Calculated properties

Within DFT (r2SCAN), W on Ga's site near the interface of amorphous Al2O3 on β-Ga2O3(-201) (0.3 Å into the β-Ga2O3 from interface 1) (remark: one site in one model; shallow levels aren't counted) is found to have a stable charge with the Fermi level at the VBM of β-Ga2O3 of 3 e and a stable charge with the Fermi level at the CBM of β-Ga2O3 of 1 e.